At the r2SCAN (VASP) level, interstitial Na at the I2 stacking fault on (0001) in CdSe (P63mc) (charge +1) shows a net atomic charge of Na from Bader analysis, lowest-energy site in the fault of 0.8 e, a minimum Na–Cd separation for the most stable site within the fault of 2.949 Å, a net atomic charge of Na from Bader analysis, far from the fault of 0.8 e and a minimum Na–Se distance far from the fault plane of 2.894 Å.